Calculated properties

GFN1-xTB (tight binding) run on SiGe5C6 (P31m) finished: me* = 0.35 m0
DFT-PBEsol run on Ga2Al2SiO8 (C2/m) finished: me* = 0.38 m0
DFT-PBE run on HgSc3NaSbAs3 (R3m) (remark: doubtful: the gap is so narrow that the bands may be inverted) finished: me* = 0.14 m0
r²SCAN+D3(BJ)-ATM run on SnCs4GeI7Cl5 (P1) finished: me* = 0.43 m0
DFT-r2SCAN run on ZnYSiN3 (Cc) finished: me* = 0.64 m0
RPBE run on KNaBi8O12I2 (Immm) finished: me* = 0.31 m0
r²SCAN+D3(BJ) run on 4H-GaSe finished: me* = 0.14 m0; vs lab value: GaSe (phase not stated): electron mass = 1.6 m_e (along c)
DFT-r2SCAN run on InYSi2O7 (C2) finished: me* = 0.47 m0
DFT-r2SCAN run on β-PbO (Pbcm), sheet, 3 layers finished: me* = 0.34 m0
DFT-r2SCAN run on CdMg2O3 (R3) finished: me* = 0.30 m0
r²SCAN+D4 run on Bi2Sb2SSe5 (Pm) finished: me* = 0.19 m0
DFT (LDA) run on Zn2SiGeN4 (Pc) finished: me* = 0.28 m0
PBE+D3(BJ) run on GaIn5Te3Se3 (Cm) (remark: doubtful: the gap is so narrow that the bands may be inverted) finished: me* = 0.05 m0
DFT-r2SCAN run on ScLuY2O6 (R3) finished: me* = 0.70 m0
PW91 run on TiHfS4 (Pc) (remark: doubtful) finished: me* = 2.72 m0
DFT-PBE run on Bi2Pd2Rb3CsAs2 (Amm2) finished: me* = 0.23 m0